Crystal; Space group; Theory; Calculated energy band gap [eV]
TeS2; C2, #5; GW (G₀W₀@HSE06); 2.43